First-principles data

Crystal, Space group, Case, Theory, Remark, Result
Ta substituting for Cu at the Σ5 (210)[001] symmetric tilt grain boundary in fcc Cu, -, "one Ta atom per 0.14 nm² of boundary, pulled along its normal at 0 K with the lateral lattice held, 30-site bicrystal 3.6 Å across at its narrowest with boundaries 12 Å apart", DFT (r2SCAN), not checked against measurements; usually a few % past an instability, theoretical tensile strength from the maximum of the normal stress–strain curve 22.0 GPa
orthorhombic Ag3Sn, Pmmn, "D0a structure, axes b < c < a, in tension along [100], other stresses relaxed", DFT (r2SCAN), this method missed its lab check, tensile σ_ideal (first true-stress peak) 2.75 GPa; ideal strength to Young's modulus ratio 0.040
trigonal Ni2Al3, P-3m1, "D513 structure, in tension along [2-1-10], other stresses relaxed", DFT-PBEsol, the same calculation in r2SCAN missed its lab check; in r2SCAN an instability sets in before the peak, tensile σ_ideal (first true-stress peak) 25.8 GPa
hexagonal hafnium diboride, P6/mmm, "AlB2-type structure, in tension along [2-1-10], other stresses relaxed", DFT (r2SCAN), this method missed its lab check; in r2SCAN an instability sets in before the peak, tensile σ_ideal (first true-stress peak) 63.1 GPa; ideal strength to Young's modulus ratio 0.108
cubic cadmium telluride, F-43m, "in tension along [210], other stresses relaxed", DFT (r2SCAN), this method missed its lab check, tensile σ_ideal (first true-stress peak) 5.50 GPa; ideal strength to Young's modulus ratio 0.171
Si, P63/mmc, "hexagonal-diamond structure, in tension along [0001], other stresses relaxed", DFT-PBEsol, the same calculation in r2SCAN missed its lab check, tensile σ_ideal (first true-stress peak) 20.4 GPa